Simulation summary

In the lab, CdSe (P63mc) shows a = 4.3, c = 7.02 Å (hexagonal, single crystal) and a density of 5.66 g/cm³ (cadmoselite, wurtzite type, X-ray density). r²SCAN gives wurtzite cadmium(II) selenide (P6$_{3}$mc) a lattice constant a of 4.340 Å, a lattice constant c of 7.078 Å, a density of 5.505 g/cm³, a mean distance to the nearest neighbour of 2.655 Å and a mean distance from Cd to its 4 nearest neighbours of 2.657 Å.
r²SCAN gives Zr$_{2}$Hg$_{3}$Cs$_{2}$S$_{8}$ (P$\bar{1}$) a lattice constant a of 6.786 Å, a lattice constant b of 8.109 Å, a lattice constant c of 9.198 Å, a density of 4.772 g/cm³ and a mean distance to the nearest neighbour of 2.571 Å.